DFT results

We ran r²SCAN on CdMg₄SeTe₄ (Imm2, orthorhombic) and found that its m_e* is 0.21 m₀.
When Al₂N₅Sc₃ (I-4m2, tetragonal) is calculated with r2SCAN+rVV10, the m_e* is 0.89 m₀.